Computed values

At the LAK level, monoclinic titanium tungsten carbide TiWC in Cm, monoclinic shows a N(E) within ~0.2 eV of E$_{F}$ of 0.354 states/eV per atom.

According to PBEsol, Sc2LuAlO6 in R-3 has a G$_{H}$ of 88.12 GPa, an isotropic Young's modulus in the Voigt–Reuss–Hill (VRH) scheme of 223.3 GPa, an elastic stiffness c11 of 358.7 GPa, an elastic stiffness c12 of 131.7 GPa and an elastic stiffness c13 of 68.69 GPa.